Q: What does PBEsol on r2SCAN geometries give for an added Co atom in a-Zr2Al2O7 (mean of per-cell minimum-energy sites) (remark: not checked against measurements; a learned potential made the glass; this method may prefer other sites)?
A: The (+1/-1) thermodynamic transition level above the valence band edge is 2.92 eV.

Q: What does r2SCAN ΔSCF give for a defect pair of an In substitutional on Ga and a Sn substitutional on Ga in beta-Ga2O3 (charge +1, on the Ga site with 6 O at 1.94 to 2.07 Å, atom: O with 2 Ga at 1.89 to 2.12 Å, 1 Sn at 2.10 Å and 1 In at 2.19 Å, 2.1 Å from the defect) (remark: such values missed their lab check)?
A: The O 1s binding energy shift with respect to the corresponding site in the pristine bulk is 0.63 eV, the O 1s core-level binding energy shift relative to the average over O sites in the perfect crystal is 0.74 eV, the initial-state contribution to the O 1s core-level shift relative to the same site in the perfect crystal is 0.68 eV and the final-state relaxation contribution to the O 1s BE shift from the perfect-lattice value at the same site is -0.05 eV.